compound & space group & system & functional & result \\
\hline
C & Fd-3m & Ti$_{\mathrm{C}}$ defect, charge +1, spin 1/2, about C1 symmetry, nucleus: C with 4 C at 1.52 to 1.55 Å, 3.91 Å from the atom with the most spin & HSE06 & isotropic ¹³C hyperfine coupling a 5.27 MHz; axial ¹³C hyperfine coupling b (A∥ = a + 2b) 2.97 MHz; net spin on the atom (in its Voronoi cell) 0.018 electrons; net s spin on the atom (in its PAW sphere) 0.001 electrons; net p spin on the atom (in its PAW sphere) 0.013 electrons \\
3C-SiC & F-43m & Cr on Si's site, 3C polytype, charge +1, spin 1/2, about D2d symmetry, nucleus: C with 4 Si at 1.88 to 1.89 Å, 3.62 Å from the atom with the most spin, mean of 4 alike & HSE06 & isotropic ¹³C hyperfine coupling a -1.00 MHz; axial ¹³C hyperfine coupling b (A∥ = a + 2b) 0.15 MHz; net spin on the atom (in its Voronoi cell) -0.003 electrons; net p spin on the atom (in its PAW sphere) -0.002 electrons \\